{"formula": "Hg3S2Se", "sg": "Cm", "case": "(010) facet, d_slab = 6.3 Å", "xc": "HSE", "ionization potential (IP) [eV]": 5.93}
{"formula": "stishovite (SiO2)", "case": "(001) facet, d_slab = 6.7 Å", "xc": "HSE06@PBE", "ionization potential (IP) [eV]": 8.24, "experiment": "SiO2 (amorphous): ionisation energy 9.4 eV"}
{"formula": "GaSe", "case": "sheet", "xc": "LAK", "ionization potential (IP) [eV]": 6.16}
{"formula": "BiSbTe3", "sg": "P21/m", "case": "sheet, 2 layers", "xc": "DFT-LDA", "ionization potential (IP) [eV]": 5.09}
{"formula": "ordered Sn0.5Ge0.5Se", "case": "two-dimensional structure", "xc": "revTPSS", "ionization potential (IP) [eV]": 4.37}
{"formula": "β-Si3N4", "sg": "P63/m", "case": "(0001) surface, 4.4 Å film", "xc": "vdW-DF-C09", "ionization potential (IP) [eV]": 5.88}
{"formula": "CrOCl", "sg": "Pmmn", "case": "two-dimensional structure, 2L", "xc": "PBEsol+U", "ionization potential (IP) [eV]": 6.62}
{"formula": "MoSeS", "sg": "P-3m1", "case": "two-dimensional structure, 2L", "xc": "rSCAN", "ionization potential (IP) [eV]": 6.06}
{"formula": "Ga2InSbAs2", "sg": "P3m1", "case": "(11-20) facet, d_slab = 6.4 Å", "xc": "GGA-PBE", "ionization potential (IP) [eV]": 4.87}
{"formula": "wurtzite AlP", "case": "(11-20) facet, d_slab = 9.6 Å", "xc": "AM05", "ionization potential (IP) [eV]": 5.62}
{"formula": "InSb", "case": "(110) slab, with a thickness of about 9 Å", "xc": "PBE0@PBE", "ionization potential (IP) [eV]": 5.16}
{"formula": "Ca3BN3", "sg": "P4/mmm", "case": "(110) surface, 5.0 Å film", "xc": "GGA-PBEsol", "ionization potential (IP) [eV]": 2.91}
{"formula": "rutile HfO2", "case": "(001) facet, d_slab = 6.4 Å", "xc": "HSEsol", "ionization potential (IP) [eV]": 7.64}
{"formula": "Si-III", "case": "(110) facet, H-terminated 7.0 Å slab", "xc": "rSCAN", "ionization potential (IP) [eV]": 4.90}
{"formula": "WMoSTe3", "sg": "C2/m", "case": "sheet, 1 layer", "xc": "DFT-LDA", "remark": "doubtful", "ionization potential (IP) [eV]": 4.93}
{"formula": "rock-salt PbTe", "sg": "Fm-3m", "case": "(110) facet, d_slab = 4.6 Å", "xc": "HSE06@PBE", "ionization potential (IP) [eV]": 4.85, "experiment": "PbTe (Fm-3m): ionisation energy 5 eV (sum of gap and electron affinity)"}
{"formula": "skippenite (Bi2Se2Te)", "case": "two-dimensional structure, 2L", "xc": "GGA-PBE", "ionization potential (IP) [eV]": 5.51}
{"formula": "ordered Ge0.5Si0.5O2", "sg": "C2221", "case": "(110) facet, d_slab = 15.2 Å", "xc": "RPBE", "ionization potential (IP) [eV]": 7.85}
{"formula": "Ge3SSeTe", "sg": "Cm", "case": "(010) facet, d_slab = 5.9 Å", "xc": "DFT-LDA", "ionization potential (IP) [eV]": 5.00}
{"formula": "PbCaS2", "sg": "R-3m", "case": "(11-20) facet, d_slab = 8.1 Å", "xc": "GGA-PBEsol", "ionization potential (IP) [eV]": 4.47}
{"formula": "vacancy-ordered double perovskite PtCs2Br6", "sg": "Fm-3m", "case": "(110) facet, d_slab = 7.8 Å", "xc": "GGA-PBE", "ionization potential (IP) [eV]": 6.36}
{"formula": "monoclinic ZrO2", "sg": "P21/c", "case": "(001) surface, 5.3 Å film", "xc": "PBE0@PBE", "ionization potential (IP) [eV]": 8.66}
{"formula": "YNbO4", "sg": "P2/c", "case": "(001) surface, 5.3 Å film", "xc": "GGA-PBEsol", "ionization potential (IP) [eV]": 7.27}
{"formula": "herzenbergite (SnS)", "case": "two-dimensional structure, 3L", "xc": "HSE06@PBE", "ionization potential (IP) [eV]": 4.57, "experiment": "SnS (Pnma): ionisation energy 4.71 eV (single crystal, 300 K, XPS)"}
{"formula": "ordered Si0.5Ge0.5", "sg": "Cm", "case": "(010) facet, H-terminated 6.0 Å slab", "xc": "GGA-PBE", "ionization potential (IP) [eV]": 4.76}
{"formula": "SnGeO4", "sg": "Pmn21", "case": "(100) surface, 6.1 Å film", "xc": "GGA-PBEsol", "ionization potential (IP) [eV]": 7.63}
{"formula": "Sn2H", "case": "sheet", "xc": "PBE+D3(BJ)", "ionization potential (IP) [eV]": 4.57}
{"formula": "SnZrSe4", "case": "neutral Sn vacancy in a sheet, 36-atom host supercell", "xc": "HSE", "ionization potential (IP) [eV]": 6.52}
{"formula": "ZnHgCdS3", "sg": "P3m1", "case": "(11-20) facet, d_slab = 4.0 Å", "xc": "HSE06@PBE", "ionization potential (IP) [eV]": 6.58}
{"formula": "anhydrite (CaSO4)", "case": "(001) facet, d_slab = 14.0 Å", "xc": "HSE", "ionization potential (IP) [eV]": 8.36}
{"formula": "monoclinic InSe", "case": "two-dimensional structure, 2L", "xc": "PBE+D3(BJ)", "ionization potential (IP) [eV]": 5.46}
{"formula": "hafnon (HfSiO4)", "case": "(110) facet, d_slab = 11.7 Å", "xc": "GGA-PBE", "ionization potential (IP) [eV]": 7.87}